We ran rev-vdW-DF2 on HfTiRh6 [P4/mmm] and found that its electronic DOS in a window of about ±0.2 eV centered on the Fermi energy is 0.913 states/eV per atom.
When HfZrTi2N2 [Pm] is calculated with r²SCAN, the electronic DOS in a window of about ±0.2 eV centered on the Fermi energy is 0.440 states/eV per atom, the isotropically averaged Drude plasma energy is 3.613 eV and the directionally averaged resistivity–mean free path product is 15.12 10⁻¹⁶ Ω m².
When CdNbPt2 [P4/mmm] is calculated with optB86b-vdW, the electronic DOS in a window of about ±0.2 eV centered on the Fermi energy is 0.417 states/eV per atom and the mean Fermi velocity ⟨vF⟩ is 6.127 10⁵ m/s.
When cubic Laves phase NbCo2 (+2% uniaxial strain parallel to [111]) is calculated with DFT-LDA, the electronic DOS in a window of about ±0.2 eV centered on the Fermi energy is 1.545 states/eV per atom, the E(ε) − E(0) is 5.453 meV atom⁻¹ and the uniaxial tensile stress (negative in compression) is 7.143 GPa.
When Zr3NiO [Cmcm] is calculated with optB88-vdW, the electronic DOS in a window of about ±0.2 eV centered on the Fermi energy is 0.697 states/eV per atom.
We ran optB88-vdW+SOC on VFeCoGa [F-43m] and found that its electronic DOS in a window of about ±0.2 eV centered on the Fermi energy is 0.807 states/eV per atom, its maximum site-projected spin moment is 0.549 μB and its maximum magnitude of the site-projected orbital moment is 0.005 μB.
When ZrNbWPd [Immm] (-2% uniaxial strain parallel to [010]) is calculated with HSEsol, the electronic DOS in a window of about ±0.2 eV centered on the Fermi energy is 0.545 states/eV per atom, the E(ε) − E(0) is 3.731 meV atom⁻¹ and the uniaxial tensile stress (negative in compression) is -3.468 GPa.
We ran SCAN on TiAl3 [Pmmm] (at the lattice parameters of NiAl3) and found that its electronic DOS in a window of about ±0.2 eV centered on the Fermi energy is 0.402 states/eV per atom and its mean Fermi velocity ⟨vF⟩ is 4.011 10⁵ m/s.
We ran DFT-LDA on Pd2Cu3In [P-62m] (at the lattice parameters of Au2Cu3In) and found that its electronic DOS in a window of about ±0.2 eV centered on the Fermi energy is 0.369 states/eV per atom.
When Ag5Sn [P-62m] is calculated with GGA-PBEsol, the electronic DOS in a window of about ±0.2 eV centered on the Fermi energy is 0.307 states/eV per atom.
When Ag3Cu [I4/mmm] (on the lattice of Pd3Cu) is calculated with r²SCAN, the electronic DOS in a window of about ±0.2 eV centered on the Fermi energy is 0.246 states/eV per atom, the mean Fermi velocity ⟨vF⟩ is 13.64 10⁵ m/s, the isotropically averaged Drude plasma energy is 9.484 eV, the Drude plasma frequency for light polarized in the basal plane is 9.389 eV, the c-axis Drude plasma frequency is 9.672 eV and the directionally averaged resistivity–mean free path product is 7.835 10⁻¹⁶ Ω m².
When LaHfP2 [R-3m] (at the lattice parameters of SrHfP2) is calculated with HSE, the electronic DOS in a window of about ±0.2 eV centered on the Fermi energy is 0.330 states/eV per atom and the mean Fermi velocity ⟨vF⟩ is 7.467 10⁵ m/s.
When Sc2HfGaC [P4/mmm] is calculated with r²SCAN, the electronic DOS in a window of about ±0.2 eV centered on the Fermi energy is 0.364 states/eV per atom, the isotropically averaged Drude plasma energy is 3.272 eV, the Drude plasma frequency for light polarized in the basal plane is 3.102 eV, the c-axis Drude plasma frequency is 3.586 eV, the directionally averaged resistivity–mean free path product is 20.57 10⁻¹⁶ Ω m² and the basal-plane resistivity scaling figure of merit (ρ0λ) is 22.87 10⁻¹⁶ Ω m².
When V5RhZn2 [P-4m2] is calculated with HSE, the electronic DOS in a window of about ±0.2 eV centered on the Fermi energy is 0.704 states/eV per atom.
We ran r²SCAN+D3(BJ) on AgSi [P21/m] (on the lattice of MgSi) and found that its electronic DOS in a window of about ±0.2 eV centered on the Fermi energy is 0.199 states/eV per atom and its mean Fermi velocity ⟨vF⟩ is 9.525 10⁵ m/s.
We ran rev-vdW-DF2 on NbRu5 [P-62m] and found that its electronic DOS in a window of about ±0.2 eV centered on the Fermi energy is 1.001 states/eV per atom.